With r2SCAN+rVV10, we obtain for Sr2ScZrAs4 [P2/m] an absorption of a small sphere in water (400 to 700 nm) of 19 μm²/μm³ and an absorption of a small sphere in water (700 to 1350 nm) of 8.6 μm²/μm³.
With r2SCAN, we obtain for ErRhIn [P-62m] a width of hyperbolic range of 0.00 eV and a mean interband ε2 from 800 to 2500 nm of 47.
With r2SCAN+rVV10 shifted to the HSE06 gap, we obtain for ordered TlI$_{0.5}$Cl$_{0.5}$ [R3m] a refractive index at 589 nm (across c) of 2.37 and a refractive index at 589 nm (along c) of 2.52.
Calculations on BaTeSe3 [Pnma] with r2SCAN+rVV10 yield an electron mass (along b) of 0.56 m_e, an electron mass (along a) of 0.76 m_e and an electron mass (along c) of 2.1 m_e.
Calculations on ordered CuIn$_{0.5}$Al$_{0.5}$Se$_{2}$ [I-42m] with r2SCAN yield an electron effective mass of 0.11 m_e.
With r2SCAN, we obtain for La2Rh5Ga2Sn [P4/mbm] a permittivity at 633 nm (ε1) of 2.4 and a permittivity at 633 nm (ε2) of 22.
Calculations on Rh4ZnSi2 [P4/mmm] with r2SCAN yield a nearest neighbours (Rh–Si) of 2.46 Å and a nearest neighbours (Rh–Zn) of 2.51 Å.
With HSE06, we obtain for Cu$_{3}$Nb$_{14}$S$_{24}$ [P1] a sizes of the largest moments within atomic spheres (Nb) of 0.86 μB.